Calculated properties

Calculations on Al3Cu2Ni(10-10) (P-3m1, #164) (14.3 Å film) with revPBE (remark: doubtful: it includes the strain energy of another functional's geometry) yield a surface energy of 1.15 J m-2.

Calculations on Cu3Au-type Ni3Mn(111) (4.0 Å film) with DFT-PBEsol yield a surface energy of 2.38 J m-2.

Calculations on the (10-10) surface of wurtzite CdTe (P63mc) (8.1 Å film) with PW91 (remark: doubtful: it includes the strain energy of another functional's geometry) yield a surface energy of 0.22 J m-2.

Calculations on L12 InAg3(111) (7.2 Å film) with DFT (LDA) yield a surface energy of 1.09 J m-2.

Calculations on Sn4Ni3(001) (C2/m, #12) (5.1 Å film) with PET-OMat-S (machine-learned potential) yield a surface energy of 0.80 J m-2.

With DFT-PBE, we obtain for Al2Ga3P2As3(11-20) (R3m, #160) (4.0 Å film) a surface energy of 0.52 J m-2.

Calculations on chalcopyrite copper aluminum diselenide(110) (I-42d, #122) (7.9 Å film) with DFT-PBEsol yield a surface energy of 0.46 J m-2.

Calculations on the (10-10) surface of Ta2NbC3 (P-3m1) (8.1 Å film) with PET-OMAD-S (machine-learned potential) yield a surface energy of 3.64 J m-2.

Calculations on the (111) surface of L12 Pd3Fe (Pm-3m) (8.8 Å film) with LDA (VWN) (remark: doubtful: it includes the strain energy of another functional's geometry) yield a surface energy of 1.93 J m-2.

With MACE-MPA-0 (machine-learned potential), we obtain for the (110) surface of Ta (Im-3m) (16.3 Å film) a surface energy of 2.21 J m-2. In the lab, Ta (Im-3m) shows a mean surface energy of 2.5 J/m² (solid at melting point).

With PET-OMAD-S (machine-learned potential), we obtain for half-Heusler lithium zinc phosphide(110) (18.3 Å film) a surface energy of 0.71 J m-2.

Calculations on face-centered cubic platinum(110) (5.6 Å film) with DFT-PBE yield a surface energy of 1.88 J m-2. In the lab, Pt (Fm-3m) shows a mean surface energy of 2.28 J/m² (polycrystal).

With DFT-PBE, we obtain for the (010) surface of CoPdNi2 (C2/m) (5.2 Å film) a surface energy of 1.97 J m-2.

Calculations on ordered TaAs0.5P0.5(11-20) (P-6m2, #187) (10.0 Å film) with DFT-PBEsol yield a surface energy of 2.60 J m-2.

Calculations on ordered Sc0.6Ga0.4N(001) (C2/m, #12) (4.9 Å film) with PET-OMat-S (machine-learned potential) yield a surface energy of 1.73 J m-2.

Calculations on SnGe4C(11-20) (P3m1, #156) (7.8 Å film) with optB88-vdW (remark: doubtful: it includes the strain energy of another functional's geometry) yield a surface energy of 0.47 J m-2.